Calculated properties

HSE06 hybrid DFT gives an O vacancy defect near the Si(001)–nitrided SiO2 interface (2.7 Å into the amorphous SiO2 from interface 1, at a site bonded to 2 Si) (remark: one site in one model; shallow levels aren't counted) a most stable charge state over the full Si bandgap of 0.00 e.
HISS predicts that substitutional P_Si near the interface of HfSiO4 with an Si(001) substrate (3.2 Å into the Si from interface 1, the upper (001) face of Si against HfSiO4) (remark: one site in one model; shallow levels aren't counted) has a most stable charge state over the full Si bandgap of 1 e.
HISS predicts that nitrogen substituting for silicon with added hydrogen close to the interface between Si4O5N2 and Si(001) (2.1 Å into the Si from interface 1) (remark: one site in one model; shallow levels aren't counted; the passivant doesn't stay bonded at the defect; includes a wider rearrangement of the stack) has a most stable charge state over the full Si bandgap of 0.00 e.
TASK gives nitrogen substituting for silicon with added hydrogen close to the interface between Si3N4 and Si(001) (4.3 Å into the Si from interface 1) (remark: one site in one model; shallow levels aren't counted; the passivant doesn't stay bonded at the defect) a most stable charge state over the full Si bandgap of 0.00 e.